DFT results

Task: estimate the DFT (PBEsol) result for the Ti₂N(11-20) surface (space group R-3m) (t_film = 4.5 Å).
Answer: density of electronic states g(E) within roughly 0.2 eV on either side of the Fermi level 1.072 states/eV per atom